Computed values

Compound, Symmetry, System, Method, Remark, Result
AuCuAsO4, I-4, -, PBEsol+DMFT, -, max. long-lived d moment (PM state) 0.905 Bohr magnetons; largest instantaneous d-shell magnetic moment 0.976 Bohr magnetons
TaVB4, P6/mmm, -, PBEsol+DMFT, -, max. long-lived d moment (PM state) 0.229 Bohr magnetons; largest instantaneous d-shell magnetic moment 1.796 Bohr magnetons; mass enhancement m*/m 1.174
CrAu3, "Pm-3m, No. 221", -, PBEsol+DMFT, -, max. long-lived d moment (PM state) 4.532 Bohr magnetons; largest instantaneous d-shell magnetic moment 4.587 Bohr magnetons
ScZrRuRh, "F-43m, No. 216", -, PBEsol+DMFT, -, max. long-lived d moment (PM state) 0.030 Bohr magnetons; largest instantaneous d-shell magnetic moment 1.452 Bohr magnetons; mass enhancement m*/m 1.072
WRu4Al3, I4/mmm, -, PBEsol+DMFT, -, max. long-lived d moment (PM state) 0.054 Bohr magnetons; largest instantaneous d-shell magnetic moment 1.420 Bohr magnetons; mass enhancement m*/m 1.102
Ni2PtAg3Bi6, "R-3, No. 148", "(0001) biaxial strain, ε = +0.5%", PBEsol+DMFT, -, max. long-lived d moment (PM state) 0.055 Bohr magnetons; largest instantaneous d-shell magnetic moment 0.958 Bohr magnetons; mass enhancement m*/m 1.107
PtNiSi4, R-3m, -, PBEsol+DMFT, -, max. long-lived d moment (PM state) 0.036 Bohr magnetons; largest instantaneous d-shell magnetic moment 0.988 Bohr magnetons; mass enhancement m*/m 1.046
FeRuIr6, "Cmmm, No. 65", -, PBEsol+DMFT, not the ground state, max. long-lived d moment (PM state) 1.218 Bohr magnetons; largest instantaneous d-shell magnetic moment 2.182 Bohr magnetons; mass enhancement m*/m 1.483
AgCo2Al3, "P4/mmm, No. 123", -, PBEsol+DMFT, -, max. long-lived d moment (PM state) 0.213 Bohr magnetons; largest instantaneous d-shell magnetic moment 1.318 Bohr magnetons; mass enhancement m*/m 1.388
RuCo2Ni2, "R-3m, No. 166", "(0001) biaxial strain, ε = +1.6%", PBEsol+DMFT, -, max. long-lived d moment (PM state) 1.034 Bohr magnetons; largest instantaneous d-shell magnetic moment 1.713 Bohr magnetons; mass enhancement m*/m 2.429
TaTiN, "P-3m1, No. 164", -, PBEsol+DMFT, -, max. long-lived d moment (PM state) 0.000 Bohr magnetons; largest instantaneous d-shell magnetic moment 1.483 Bohr magnetons; mass enhancement m*/m 1.072
Mg4TiAg, "P4/mmm, No. 123", at the lattice parameters of Mg4ScAg, PBEsol+DMFT, -, max. long-lived d moment (PM state) 1.012 Bohr magnetons; largest instantaneous d-shell magnetic moment 2.038 Bohr magnetons; mass enhancement m*/m 1.754
Zr2TiAu, "P4/mmm, No. 123", -, PBEsol+DMFT, -, max. long-lived d moment (PM state) 0.088 Bohr magnetons; largest instantaneous d-shell magnetic moment 1.639 Bohr magnetons; mass enhancement m*/m 1.044
NiYSe, "Amm2, No. 38", -, PBEsol+DMFT, -, max. long-lived d moment (PM state) 0.047 Bohr magnetons; largest instantaneous d-shell magnetic moment 0.937 Bohr magnetons; mass enhancement m*/m 1.075
TiAu2Cu, "P4/mmm, No. 123", -, PBEsol+DMFT, -, max. long-lived d moment (PM state) 0.476 Bohr magnetons; largest instantaneous d-shell magnetic moment 1.680 Bohr magnetons; mass enhancement m*/m 1.419
delafossite CuAlO2, "R-3m, No. 166", -, PBEsol+DMFT, -, max. long-lived d moment (PM state) 0.006 Bohr magnetons; largest instantaneous d-shell magnetic moment 0.365 Bohr magnetons
MgScTi, "P3m1, No. 156", at the lattice parameters of MgScZr, PBEsol+DMFT, -, max. long-lived d moment (PM state) 0.370 Bohr magnetons; largest instantaneous d-shell magnetic moment 1.771 Bohr magnetons; mass enhancement m*/m 1.191
C40 NbSi2, -, -, PBEsol+DMFT, -, max. long-lived d moment (PM state) 0.080 Bohr magnetons; largest instantaneous d-shell magnetic moment 1.712 Bohr magnetons; mass enhancement m*/m 1.067
δ′-NbN, P63/mmc, "+1% biaxial strain in the (11-20) plane, other dimensions held", PBEsol+DMFT, -, max. long-lived d moment (PM state) 0.048 Bohr magnetons; largest instantaneous d-shell magnetic moment 1.566 Bohr magnetons; mass enhancement m*/m 1.076
HfNb2TaC4, "Pmmm, No. 47", -, PBEsol+DMFT, -, max. long-lived d moment (PM state) 0.026 Bohr magnetons; largest instantaneous d-shell magnetic moment 1.650 Bohr magnetons; mass enhancement m*/m 1.036
MgRuNi2C, "P4/mmm, No. 123", -, PBEsol+DMFT, -, max. long-lived d moment (PM state) 0.105 Bohr magnetons; largest instantaneous d-shell magnetic moment 1.434 Bohr magnetons; mass enhancement m*/m 1.340
Y2CoPtB, "P4/mmm, No. 123", "(110) biaxial strain, ε = +1.5%", PBEsol+DMFT, -, max. long-lived d moment (PM state) 0.421 Bohr magnetons; largest instantaneous d-shell magnetic moment 1.482 Bohr magnetons; mass enhancement m*/m 1.404
Ni2Bi, "Fd-3m, No. 227", -, PBEsol+DMFT, -, max. long-lived d moment (PM state) 0.227 Bohr magnetons; largest instantaneous d-shell magnetic moment 1.003 Bohr magnetons; mass enhancement m*/m 2.013
CaCo2SiP, "Fmm2, No. 42", -, PBEsol+DMFT, -, max. long-lived d moment (PM state) 0.170 Bohr magnetons; largest instantaneous d-shell magnetic moment 1.361 Bohr magnetons; mass enhancement m*/m 1.322